Calculated properties

With PBE, we obtain for Li₄MnFe₃As₄O₁₆ (Pm) (remark: not the ground state) an average distance d_avg from Mn to the 6 nearest atoms of 2.212 Å and an average distance d_avg from Fe to the 6 nearest atoms of 2.174 Å.
With LDA, we obtain for MnCdV2O7 (C2) (remark: not the ground state) an average distance d_avg from Mn to the 6 nearest atoms of 2.030 Å and an average distance d_avg from Cd to the 6 nearest atoms of 2.260 Å.
Calculations on Mn₃ZnF₈ (P2/m) with PBE yield an average distance d_avg from Mn to the 6 nearest atoms of 2.149 Å.